DFT results

Formula & Symmetry & Functional & Remark & Energy of mixing from Pb4Cd3S3Se4 and Pb4Cd3Te3Se4 in the Cm structure [meV/atom] \\
\hline
Pb4Cd3Te2SSe4 & Cm, monoclinic & SevenNet-l3i5 (machine-learned potential) & doubtful: the cell and its end members may not have kept one structure & 1.634 \\